First-principles data

O₂Te (space group Fdd2, orthorhombic), (010) slab, film 13.2 angstroms in thickness / HSEsol+SOC / calculated energy gap 4.40 eV [experiment: bulk O2Te (α, P41212): optical gap = 3.75 eV]
Ba2Mn2As2N (space group C2/m) / HSE / calculated energy gap 0.00 eV